DFT results

optB88-vdW predicts that monoclinic intermetallic Hf3WAl8 (Cm) has a DOS near E_F (about ±0.4 eV) of 0.476 states/eV per atom.
optB86b-vdW predicts that rhombohedral scandium zirconium selenide (ScZr4Se8) (R-3m) has a DOS near E_F (about ±0.4 eV) of 0.442 states/eV per atom.
MS0 predicts that the Ta_Mo defect in triclinic titanium tungsten molybdenum carbide (Ti2WMoC3) (P1) (1 in 4) has a DOS near E_F (about ±0.4 eV) of 0.348 states/eV per atom.
PBEsol gives rhombohedral intermetallic Y3Au2Al7 (R-3m) a DOS near E_F (about ±0.4 eV) of 0.380 states/eV per atom.
HLE17 predicts that tetragonal intermetallic NbMo8 (I4/mmm) has a DOS near E_F (about ±0.4 eV) of 0.740 states/eV per atom.
r2SCAN predicts that Mo substituting for Cr in Ba2ZrCrO6 (Fm-3m) (1 in 4) has a DOS near E_F (about ±0.4 eV) of 0.191 states/eV per atom, an electron spin polarization in an energy window around E_F of 99.74 %, a net μ_spin per cell of 8 μ_B and a maximum local spin moment of 2.310 μ_B.
HSE12s predicts that a neutral Ca interstitial in Ca2Au4InAl3 (P-4m2) (30-atom cell) has a DOS near E_F (about ±0.4 eV) of 0.353 states/eV per atom.
HISS predicts that the W_Hf defect in rhombohedral hafnium zirconium titanium nitride (Hf2ZrTiN4) (R-3m) (1 in 8) has a DOS near E_F (about ±0.4 eV) of 0.270 states/eV per atom.